Computed values

At the r2SCAN level, KRh2SbP (space group I4mm) shows an interband ε_2 at 0.5 eV of 6.9, an interband ε_2 at 0.75 eV of 9.1, an interband ε_2 at 1 eV of 8.4, an interband ε_2 at 1.25 eV of 8.4, an interband ε_2 at 1.5 eV of 6.8 and an interband ε_2 at 2 eV of 8.1. According to r2SCAN+rVV10, Cs2LiScCl6 (space group Fm-3m) has a density-of-states mass of conduction electrons of 13 m₀, an effective density of states in the conduction band at 300 K of 1.1e+21 per cm³, a ΔE to next CB of 0.00 eV, a m_h of 2.0 m₀, a hole density-of-states effective mass of 7.7 m₀ and an effective density of states in the valence band at 300 K of 5.4e+20 per cm³. At the r2SCAN+rVV10 level, Al2AmTe4 (space group P4/nbm) shows a convex hull distance ΔE_hull of 0.0 meV atom⁻¹, an atomisation energy per atom of 3.75 eV atom⁻¹, a ρ_calc of 6.04 g/cm3 and a formation energy E_f calculated with spin–orbit coupling (SOC) of -0.836 eV atom⁻¹. According to r2SCAN, Co3NiPt12 (space group P4/mmm) has an abs(m_spin) on Co (SOC) of 2.28 μB, an abs(m_spin) on Ni (SOC) of 0.91 μB, an abs(m_spin) on Pt (SOC) of 0.25 μB and a total m_s (with SOC) of 10.38 μB per formula unit. At the r2SCAN level, La3Y2Ir2 (space group C2/m) shows a position of the reflectivity dip of 460 nm and a reflectivity at the dip wavelength of 44 %. According to r2SCAN, BaPdInSn2 (space group I4mm) has a modulus of elasticity in shear of 26.7 GPa, a Young's modulus E of 69.5 GPa, a ν of 0.30, a ρ_calc of 7.26 g/cm3, a B of 58.6 GPa and a universal anisotropy index A^U of 0.09. At the r2SCAN+rVV10 level, Sb2TeS5 (space group Cmcm) shows a 5s orbital population per Sb atom (occupied states) of 1.9, an occupied Sb 5s band centre relative to the VBM of -8.23 eV, a 5p orbital population per Sb atom (occupied states) of 2.3, a 5s orbital population per Te atom (occupied states) of 1.9, an occupied Te 5s band centre relative to the VBM of -11.79 eV and a 5p orbital population per Te atom (occupied states) of 3.1. At the r2SCAN level, recoil-free γ-ray resonance absorption by europium-151 in fergusonite-type EuTaO4 shows a europium isomer shift referenced to EuF3 of 1.6 mm/s. At the r2SCAN+rVV10 level, RbGdMgSe3 (space group Cmcm) shows a calculated minimum direct band gap of 2.76 eV. At the r2SCAN level, Ca2Rh5ZnB2 (space group P4/mbm) shows a heat of formation of -0.60 eV atom⁻¹. According to r2SCAN+rVV10, MgPTe3 (space group R-3) has an in-plane (ab) electron effective mass of 0.48 m₀ and an electron effective mass along c of 12 m₀. According to r2SCAN+rVV10, RbPdPbBi (space group R3m) has a calculated E_gap with SO coupling of 0.00 eV. According to r2SCAN, CrZn2Al (space group P4/mmm) has an unscreened plasma energy of the conduction electrons of 4.81 eV, a smallest principal Drude plasma energy ħω_p of 3.32 eV, a lowest plasmon energy ħω_pl of 15.00 eV, a solar absorptance at zero transmittance of 41 %, a visible light transmittance of a 10 nm film of 20 % and a spectral extent of optical hyperbolicity of 0.00 eV. According to r2SCAN, LaY2 (space group P-3m1) has a net magnetic moment μ of 0.00 μ_B/atom. At the r2SCAN level, AgGaP2S6 (space group C2) shows a r²SCAN energy gap without spin-orbit interaction of 1.33 eV. At the r2SCAN level, CaY3Ni14 (space group R3m) shows a m(Ca) of -0.04 μB. At the r2SCAN+rVV10 level, C11H15NO2 (space group P21) shows a C46 of 2.3 GPa. According to r2SCAN+rVV10, K3CeU3Se8 (space group R-3m) has a heat of formation of -1.72 eV atom⁻¹. According to r2SCAN, TiCoNiZn (space group F-43m) has a net magnetic moment μ of 0.00 μ_B/atom. At the r2SCAN level, ScZrPdZn (space group P4mm) shows an interband ε_2 at 0.5 eV of 59, an interband ε_2 at 0.75 eV of 59, an interband ε_2 at 1 eV of 45, an interband ε_2 at 1.25 eV of 31, an interband ε_2 at 1.5 eV of 22 and an interband ε_2 at 2 eV of 16. At the r2SCAN level, Sc3IrO (space group Pm-3m) shows a plasma energy ħω_p of 4.62 eV, a v_F,rms of 3.61 ×10⁵ m/s and an interconnect figure of merit ρλ of 8.75 ×10⁻¹⁶ Ω m². According to r2SCAN, Ge3As4 (space group P-43m) has a C11 of 91.3 GPa, a C12 of 37.4 GPa and a C44 of 43.0 GPa. At the r2SCAN+rVV10 level, RbKPtP2 (space group Cmcm) shows a binding energy per atom relative to free atoms (SOC included) of 3.49 eV atom⁻¹. At the r2SCAN with spin–orbit coupling level, KZn2Br5 (space group P21/m) shows an E_g (r2SCAN+SOC) of 3.69 eV. At the r2SCAN level, LaAg2F6 (space group C2/m) shows a 4d orbital population per Ag atom (occupied states) of 9.6, an occupied Ag 4d band centre relative to E_F of -2.06 eV, a 5d orbital population per La atom (occupied states) of 0.9, an occupied La 5d band centre relative to E_F of -4.63 eV, a 4f orbital population per La atom (occupied states) of 0.2 and an occupied La 4f band centre relative to E_F of -3.73 eV. According to r2SCAN, HfZr2TaN (space group P4/mmm) has an electric field gradient V_zz at N of -0.56 ×10²¹ V/m², a N quadrupolar asymmetry parameter η_Q of 0.00, a size of the N NMR quadrupolar coupling C_Q of 0.277 MHz and a maximum nitrogen nuclear quadrupole resonance (NQR) frequency of 0.207 MHz. At the r2SCAN level, Sr2ScS3 (space group P-3m1) shows a mean Bader basin volume V_Bader of Sr of 18.2 Å^3, a mean Bader basin volume V_Bader of Sc of 11.9 Å^3 and a mean Bader basin volume V_Bader of S of 31.0 Å^3. At the r2SCAN level, TaPt5Zn4 (space group P4/mmm) shows an ε_1 at 633 nm of -6.0 and an imaginary part of the relative permittivity at 633 nm of 19. At the r2SCAN+rVV10 level, Rb2PdI2Br2 (space group Pmm2) shows an energy offset between the first and second valence bands of 0.00 eV. According to r2SCAN, Sr5Mg4In (space group P4/mmm) has a plasma energy ħω_p of 4.09 eV, a v_F,rms of 5.33 ×10⁵ m/s, an interconnect figure of merit ρλ of 17.2 ×10⁻¹⁶ Ω m², an ω_p,min of 3.69 eV, a highest plasma frequency ω_p in any direction of 4.28 eV and a ρ × λ (best axis) of 15.5 ×10⁻¹⁶ Ω m². At the r2SCAN level, Fe2NiPd (space group P4/mmm) shows a m(Fe) of 3.11 μB, a m(Ni) of 0.81 μB and a m(Pd) of 0.34 μB. According to r2SCAN, Ag3ZnAl6 (space group P-3m1) has a mean Bader charge on silver atoms of -0.68 e, a mean Bader charge on zinc atoms of -0.40 e and a mean Bader charge on aluminum atoms of 0.41 e.